At the scalar-relativistic r2SCAN level, the isolated neutral Ti–Hg diatomic system (lowest electronic state found, the interaction energy over the bare nuclei's repulsion) (remark: not checked against measurements; r2SCAN's free Ti atom has a configuration that isn't the lowest in CCSD(T)) shows a φ(r = 1 Å) of 0.00672, a φ(r = 1.1 Å) of 0.00480, a φ(r = 1.2 Å) of 0.00345, a φ(r = 1.3 Å) of 0.00251, a φ(r = 1.4 Å) of 0.00184 and a φ(r = 1.5 Å) of 0.00134. At the scalar-relativistic r2SCAN level, the isolated neutral Ne–Pb diatomic system (lowest electronic state found, the interaction energy over the bare nuclei's repulsion) (remark: not checked against measurements) shows a φ(r = 0.6 Å) of 0.0361, a φ(r = 0.7 Å) of 0.0249 and a φ(r = 0.8 Å) of 0.0177. At the scalar-relativistic r2SCAN level, an isolated pair of neutral Ga and Ru atoms (lowest electronic state found, the interaction energy over the bare nuclei's repulsion) (remark: not checked against measurements) shows a φ(r = 0.3 Å) of 0.131, a φ(r = 0.35 Å) of 0.103, a φ(r = 0.4 Å) of 0.0813, a φ(r = 0.45 Å) of 0.0659, a φ(r = 0.5 Å) of 0.0534 and a φ(r = 0.6 Å) of 0.0334. At the scalar-relativistic r2SCAN level, the isolated neutral Tc–Ru diatomic system (lowest electronic state found, the interaction energy over the bare nuclei's repulsion) (remark: not checked against measurements) shows a φ(r = 0.7 Å) of 0.0235, a φ(r = 0.8 Å) of 0.0156 and a φ(r = 0.9 Å) of 0.0102. At the scalar-relativistic r2SCAN level, the isolated neutral Li–Lu diatomic system (lowest electronic state found, the interaction energy over the bare nuclei's repulsion) (remark: not checked against measurements) shows a φ(r = 1.5 Å) of 0.00223, a φ(r = 1.6 Å) of 0.00166, a φ(r = 1.8 Å) of 0.000886, a φ(r = 2 Å) of 0.000365, a φ(r = 2.2 Å) of 1.63e-05 and a φ(r = 2.4 Å) of -0.000186. According to scalar-relativistic r2SCAN, an isolated pair of neutral Rb and La atoms (lowest electronic state found, the interaction energy over the bare nuclei's repulsion) (remark: not checked against measurements; r2SCAN's free La atom has a configuration that isn't the lowest in CCSD(T)) has a φ(r = 3 Å) of -1.34e-05 and a φ(r = 3.25 Å) of -3.96e-05. According to scalar-relativistic r2SCAN, an isolated pair of neutral Na and Sr atoms (lowest electronic state found, the interaction energy over the bare nuclei's repulsion) (remark: not checked against measurements) has a φ(r = 3 Å) of 6.48e-05, a φ(r = 3.25 Å) of -7.75e-05 and a φ(r = 3.5 Å) of -0.000164. According to scalar-relativistic r2SCAN, the isolated neutral Br–Xe diatomic system (lowest electronic state found, the interaction energy over the bare nuclei's repulsion) (remark: not checked against measurements) has a φ(r = 0.3 Å) of 0.121, a φ(r = 0.35 Å) of 0.0967, a φ(r = 0.4 Å) of 0.0765, a φ(r = 0.45 Å) of 0.0609, a φ(r = 0.5 Å) of 0.0497 and a φ(r = 0.6 Å) of 0.0345.